hydroxylated α-Al2O3(0001) termination with 15.3 μ-OH/nm², O atom (in C3H7AlO; bonded to C and Al) of the adsorbed product of the step O-H* + O-AlMe(OiPr)* → (O)2Al(OiPr)* + CH4 (earlier: AlMe2(OiPr) monomer binds at O-H and loses Me as CH4), surface coverage 0.73 nm⁻²; HSE06 ΔSCF on r2SCAN+rVV10 geometries (remark: its lab check passed, but had no case like this; the product may have lower forms); core-level O 1s binding-energy shift (relative to the substrate's own line): 0.58 eV
OH-terminated m-HfO2(001) (7.6 bridging OH nm⁻²), intact adsorbed iPrOH, surface coverage 0.95 nm⁻²; r2SCAN on r2SCAN+rVV10 geometries; shift of the vacuum level by the adsorbate (relative to the adsorbate-free surface): -0.69 eV
step Rh(CH2CHCH2)(CO)2* + O* → Rh(CH2CHCH)(CO)2* + OH* on Rh(211) with a preadsorbed O coverage of 7.5 nm⁻², in-plane cell area 1.07 nm²; harmonic transition-state theory on rev-vdW-DF2 (remark: this method missed its lab check on clean surfaces' barriers; the layer rearranges into a higher form than its reference, and a lower one may exist; may be too fast, as any rise to the separated fragments isn't counted); log10 of the forward rate constant in s⁻¹ (200 °C, per site at unit coverages): 2.5; log10 of the forward rate constant in s⁻¹ (300 °C, per site at unit coverages): 4.3; log10 of the forward rate constant in s⁻¹ (400 °C, per site at unit coverages): 5.6
aluminum nitride, C(N)-Ge(Al) associate, charge +1, spin 1/2, about Cs symmetry, nucleus: Al with 4 N at 1.88 to 1.93 Å, 4.81 Å from the atom with the most spin; PBEsol on HSE06 geometries (remark: the isotropic part lacks core polarization); isotropic ²⁷Al hyperfine coupling a: 2.50 MHz; axial ²⁷Al hyperfine coupling b (A∥ = a + 2b): 1.55 MHz
decomposition of surface-bound MoBr4 to surface-bound MoBr3 and Br on Mo(110) with 3.6 coadsorbed C2H5 per nm², in-plane cell area 1.12 nm²; r2SCAN+rVV10//rev-vdW-DF2 (remark: the same calculation in rev-vdW-DF2 missed its lab check on clean surfaces' barriers; an adsorbed state may be short-lived; the saddle has no imaginary mode on a rigid slab; an earlier saddle may be higher; further bonds break past the saddle); activation barrier from the adsorbed reactant: 0.35 eV
amorphous In-Ga oxide (In:Ga = 1:1), In atom (bonded to 5 O; 3.43 Å from the defect) at an O vacancy (charge +2; the missing O was bonded to 1 In and 2 Ga; nearest metals Ga at 1.9 Å, Ga at 2.1 Å, In at 2.4 Å, In at 3.4 Å and In at 3.6 Å); HSE06 on r2SCAN geometries (remark: such values missed their lab check, which had only other elements; a learned potential made the glass); quadrupole coupling C_Q of ¹¹⁵In: -188 MHz
zirconium nitride [Fm-3m, no. 225], one-dimensional strain normal to (100), laterally clamped; RPBE (remark: not checked against measurements; in r2SCAN an instability sets in before the peak); ideal strength in uniaxial strain (first peak of the true stress): 28.2 GPa; engineering tensile strain at the peak stress: 13.1 %
dissociative electron capture by gaseous MoCl5(NiPr2) to give MoCl4(NiPr2) + Cl⁻; ωB97M-V//ωB97X-D3(BJ) (remark: not checked against measurements; spin-contaminated); thermochemical threshold energy at 0 K: -2.69 eV
reaction AlCpCl* → AlCl* + (Cp)* on Al/Ir-terminated IrAl(110); harmonic transition-state theory on r2SCAN+rVV10//rev-vdW-DF2 (remark: the same calculation in rev-vdW-DF2 missed its lab check on barriers; an adsorbate's ring lies on the surface, and has nearly left its metal); log10 of the forward rate constant in s⁻¹ (200 °C): 7.5; log10 of the forward rate constant in s⁻¹ (300 °C): 8.6; log10 of the forward rate constant in s⁻¹ (400 °C): 9.3
hexagonal lanthanum oxide, F(O)-Ge(La) associate, charge -1, spin 1/2, on the O site with 4 La at a mean 2.39 Å, about C1 symmetry, nucleus: O with 5 La at 2.39 to 2.85 Å, 3.44 Å from the atom with the most spin; PBEsol on HSE06 geometries (remark: this charge is never the stable one); isotropic ¹⁷O hyperfine coupling a: -7.20 MHz; axial ¹⁷O hyperfine coupling b (A∥ = a + 2b): -2.27 MHz; quadrupole coupling eQVzz/h of ¹⁷O: 1.36 MHz; net spin on the atom (in its Voronoi cell): 0.023 electrons
2H-molybdenum ditelluride, Sn(Mo) center; HSE06 hybrid DFT; distance from the Sn atom to its nearest neighbour, Te (charge +1): 2.86 Å; displacement of the Sn atom from the lattice site (charge +1): 0.07 Å; distance from the Sn atom to its nearest neighbour, Te (charge 0): 2.85 Å; displacement of the Sn atom from the lattice site (charge 0): 0.10 Å; distance from the Sn atom to its nearest neighbour, Te (charge -1): 2.84 Å; displacement of the Sn atom from the lattice site (charge -1): 0.10 Å
gallium nitride, Ca(Ga)-Si(Ga) associate, charge 0, C1 symmetry, local vibrational mode: the 2nd highest of 9, mainly a stretch of N-Si; r2SCAN meta-GGA; isotope shift of the harmonic wavenumber (³⁰Si in place of ²⁸Si at the defect's Si): -4.8 cm-1; isotope shift of the harmonic wavenumber (¹⁵N in place of ¹⁴N at an N 1.78 Å from the defect's Si): -15.4 cm-1